When an O atom (bonded to 1 In, 1 Ga and 1 Zn; 2.93 Å from the defect) at interstitial H (charge -1; as H on metal; nearest metals Ga at 1.6 Å, Zn at 3.0 Å, In at 3.0 Å, Zn at 3.1 Å and Ga at 3.2 Å) in amorphous InGaZnO4 (cooled at 270 K/ps) is calculated with LAK on r²SCAN geometries (remark: such values missed their lab check; a learned potential made the glass; usually not the lowest form at this charge; includes a lasting rearrangement of the glass), the electric quadrupole coupling constant C_Q of the O-17 nucleus is 4.49 MHz.